ωB97M(2) with measured sublimation enthalpies run on the reaction CoCp2(g) + 5 H2(g) → Co(s) + 2 CH3CHCH2(g) + 2 C2H4(g) (remark: the same calculation in ωB97M-V missed its lab check) finished: reaction enthalpy ΔH at T = 298 K = -0.41 eV
ωB97M-V with measured sublimation enthalpies and rev-vdW-DF2's formation energy of the solid run on reaction 13/3 Al(CH3)3(g) + TiI4(g) + 13/2 H2(g) → Al3Ti(s) + 4/3 AlI3(g) + 13 CH4(g) (remark: this method missed its lab check) finished: reaction enthalpy ΔH at T = 298 K = -9.41 eV